| crystal | symmetry | system | theory | remark | result |
|---|---|---|---|---|---|
| Ir2Cu2Rh | C2/m | - | DFT-PBEsol | doubtful: it relaxed to a cell whose proportions differ from the given one's by over 8%; without LO-TO splitting | top zone-centre optical mode 268 cm-1 |
| MgCd2Zn2Se5 | R3m | using the MgCd2Zn2S5 cell parameters | DFT-r2SCAN | - | average nearest-neighbor distance 2.414 Å; mean distance between the selenium site and the 4 closest atoms 2.446 Å |
| Ba2Ag2SeTeBr2 | P4mm | - | SCAN | doubtful: it includes the strain energy of another functional's geometry | formation enthalpy -1.50 eV/atom |
| RbCs2K2F5 | C2/m | - | DFT-HSE06 | - | aggregate shear-wave velocity V_S 1.863 km/s; Debye temperature (elastic) 215.8 K |